According to r2SCAN+rVV10, Rb2NaNbS4 (P-1) has an elastic constant (C45) of -1.1 GPa, an elastic constant (C46) of -1.6 GPa and an elastic constant (C56) of 0.0 GPa.